Simulation summary

crystal; space group; case; functional; remark; result
Ta- and N-doped o-HfO₂ (Pca2₁), Ta on 12.5% of cation sites and N on 6.25% of anion sites; -; stress-free, one quasi-random Hf28Ta4O60N4 cell, lowest unconstrained path found for polarization reversal in 32 formula units; HSE06 on r2SCAN+rVV10 geometries; not checked against measurements; barrier height for polarization switching 69.2 meV per formula unit
initially clean Ge(100)-p(2×2) with buckled dimers after adsorption of 1.6 HCl molecules per nm²; -; 1.28 nm² cell; RPBE//r2SCAN+rVV10; r2SCAN+rVV10 missed its lab check on level shifts; shift of the vacuum level from the unmodified surface, relative to the potential deep in the slab 0.55 eV
amorphous InGaZnO4 (cooled at 270 K/ps); -; "O atom (bonded to 2 Ga and 1 Zn; 3.35 Å from the defect) at interstitial H (charge -1; as a hydroxyl; nearest metals Zn at 2.4 Å, Zn at 2.4 Å, In at 2.5 Å, Ga at 2.6 Å and In at 2.6 Å)"; DFT (r2SCAN); "not checked against measurements; a learned potential made the glass; metals trap two of the electrons, and in HSE06 such forms are almost never as stable as charge +1; without the cell's charged background, about 0.2 eV higher per unit of positive charge; with the core hole its sign may differ"; "initial-state O 1s core-level shift (CLS) from the mean O binding energy in the defect-free film 0.44 eV; initial-state O 1s core-level shift (CLS) from the same atom's binding energy in the pristine structure 0.24 eV"
[Ru(C₂H₃O₂)(OH)(H₂O)₄]⁺ in aqueous solution; -; "octahedral, doublet, ligand bound by 1 carboxyl O; ligand, in any protonation state: acetate"; B3LYP-D4/C-PCM with no outer waters; a structure keeps a stray imaginary mode; "r(Ru–O_carboxyl) 2.014 Å; Ru–OH distance 1.921 Å; shortest Ru–O(aqua) bond length 2.096 Å; longest Ru–O(H2O) bond 2.136 Å"
midpoint configuration between AbC AcB and AbC BaC in antiparallel-stacked bilayer SnSe₂; -; at -4% biaxial strain, sites lettered from the bottom, anions in capitals; DFT (LDA); not checked against measurements; "relative stacking energy (AbC AcB set to zero) 21.51 meV per unit cell; van der Waals gap (distance between facing atomic planes) 3.014 Å"
gas-phase reaction GeMe3(OEt) → GeMe3(OH) + C2H4; -; -; transition-state theory on CCSD(T)//PBE0-D3(BJ); not checked against measurements; "log10 of the high-pressure-limit rate constant in s⁻¹ at 200 °C -16.1; log10 of the high-pressure-limit rate constant in s⁻¹ at 300 °C -10.8; log10 of the high-pressure-limit rate constant in s⁻¹ at 400 °C -7.1"
clean TiN(100); -; "C atom (bonded to 3 H and N; one of 2 alike) of intact adsorbed HNMe2, coverage 0.86 per nm²"; r2SCAN on r2SCAN+rVV10 geometries; -; "Bader charge on C in the ground state 0.34 e; full span of initial-state C 1s XPS shifts within the set of like atoms (highest − lowest) 0.06 eV"
OH-terminated amorphous Ta₂O₅ (4.7 OH nm⁻²); -; "reaction [C6H5N]H* + Ru(EtCp)2 → [C6H5N]Ru(EtCp)* + EtCpH (Ru(EtCp)2 = bis(ethylcyclopentadienyl)ruthenium) at a full inhibitor layer of aniline (bound by aniline + OH* → C6H6N* + H2O; 3.9 per nm²), less one molecule per cell,, 1.27 nm² cell"; ωB97M-V//r2SCAN+rVV10; "not checked against measurements; one patch of a glass that a learned potential made; the slab has a lower form"; "ETS − E(separated reactants) 2.21 eV; ΔE_rxn (separated reactants → adsorbed products) 1.25 eV; reaction energy from the separated reactants to the separated products 2.35 eV"
alpha-quartz SiO2; P3221; Be on Si's site, net spin 0 μB at charge 0 and 1 μB at charge -1; hybrid DFT (HSE06); "the spin is unsure; a lower electronic state was found; one vibration describes it poorly; such values missed their lab check"; "Huang–Rhys factor in charge state 0, starting from the geometry of charge state -1 47; ħΩ (charge 0, 0/-1 configuration coordinate) 40 meV; Huang–Rhys factor in charge state -1, starting from the geometry of charge state 0 210; ħΩ (charge -1, 0/-1 configuration coordinate) 22 meV"
OH-terminated amorphous HfO₂ (6.7 OH nm⁻²); -; "reaction O-H* + Hf(NMe2)4 → O-Hf(NMe2)3* + HNMe2 (Hf(NMe2)4 = tetrakis(dimethylamido)hafnium) at a full inhibitor layer of iodoethane (bound by EtI → C2H5* + I*; 1.7 per nm²), less one molecule per cell,, 1.19 nm² cell"; rev-vdW-DF2//r2SCAN+rVV10; "not checked against measurements; one patch of a glass that a learned potential made; other bonds change too"; "ETS − E(separated reactants) -0.71 eV; surface reaction barrier starting from the adsorbed state 0.43 eV; inhibitor-induced shift in transition-state energy (inhibited minus uninhibited surface, each at its best site) 0.96 eV; ΔE_rxn (separated reactants → adsorbed products) -1.81 eV; reaction energy from the separated reactants to the separated products -1.20 eV"
amorphous Al₂O₃ with a surface OH density of 7.2 nm⁻²; -; C atom (bonded to 3 H and C) of intact adsorbed BuNH2, coverage 0.90 per nm²; HSE06 ΔSCF on r2SCAN+rVV10 geometries; "not checked against measurements; one small patch, and a learned potential made the glass; the surface is metastable, as it has a lower form"; core-level C 1s binding-energy shift (relative to C bonded to 3 H and C in gaseous BuNH2) -0.37 eV
gaseous Ga(CH2Ph)Cl2; -; name: (benzyl)dichlorogallium; PBE0-D3(BJ)//ωB97X-D3(BJ); not checked against measurements; "IE_ad 8.31 eV; adiabatic electron affinity (AEA) 1.42 eV; first VDE of the corresponding monoanion 2.55 eV"
amorphous 4:1:1 indium-gallium-zinc oxide; -; Zn atom (bonded to 4 O at 1.93 to 2.14 Å), defect-free, quenched sample 1; DFT (r2SCAN); "such values missed their lab check; a learned potential made the glass"; "zinc-67 quadrupolar coupling C_Q 24.7 MHz; electric-field-gradient (EFG) asymmetry η 0.23"
gaseous AlF3(PMe3); -; name: trifluoro(trimethylphosphine)aluminium; binary-encounter-Bethe (BEB) theory on Hartree-Fock orbitals with an ωB97M-V threshold; not checked against measurements; "σ_max (total electron-impact ionization) 15.4 Å²; electron energy at the ionization cross section maximum 89 eV"
adsorbate-free Ru(101̄0); -; "surface Ru atom (bonded to 12 Ru; 2.2 Å below the surface's top heavy atom; one of 8 alike)"; r2SCAN on r2SCAN+rVV10 geometries; -; "Bader charge on Ru in the ground state 0.06 e; final-state Bader charge of Ru, including the core-hole charge -0.26 e"
the reaction Ni(iPr-amd)* + H* → Ni* + HiPr-amd* on Ni-terminated δ-Ni2Si(100) (axes b < a < c); -; HiPr-amd: N,N'-diisopropylacetamidine, iPr-amd: N,N'-diisopropylacetamidinate; r2SCAN+rVV10//rev-vdW-DF2; "the same calculation in rev-vdW-DF2 missed its lab check; the saddle is only one stage's, and another may be higher; DFT didn't follow the whole path"; ΔE‡ from the separately adsorbed reactants 1.12 eV